Formula & Symmetry & Case & Method & Remark & Result \\
\hline
structural model 2 of SiO2 on (001)-oriented Si & - & Si atom (bonded to 1 O at 1.64 Å and 3 Si at 2.44 to 2.48 Å; 1.4 Å from the defect's centre; 1.3 Å into the Si from the interface) at an O vacancy (charge 0; 0.9 Å into the Si from the interface) in a stack & r2SCAN ΔSCF on HSE06 geometries & atoms' shifts narrowly missed their lab check; one small model of the interface; the frozen core made Si's shifts 12% too large in test molecules & core-level Si 2p binding-energy shift (relative to the same atom without the defect) -0.55 eV \\
diamond cubic Si & Fd-3m & Se on Si's site next to interstitial Cl, charge +1, atom: Si with 3 Si at 2.34 to 2.37 Å and 1 Se at 2.45 Å, 2.5 Å from the defect & HSE06 ΔSCF on r2SCAN geometries & such values missed their lab check; one k-point can split like atoms by about 0.3 eV; the frozen core may make Si's shifts 10 to 20% too large & core-level Si 2p binding-energy shift (relative to the perfect crystal) 0.90 eV \\
SiO2 on 4H-SiC(11-20) & - & Si atom (bonded to 4 C at 1.78 to 1.90 Å; bonded to the added C; 5.1 Å into the 4H-SiC from the interface) at interstitial C (charge 0; spin moment 2 μB; 6.4 Å into the 4H-SiC from the interface) in a stack & HSE06 ΔSCF & atoms' shifts narrowly missed their lab check; one small model of the interface; the mean of any spin-split line; the frozen core made Si's shifts 12% too large in test molecules & core-level Si 2p binding-energy shift (relative to the mean line inside the 4H-SiC without the defect) -0.34 eV \\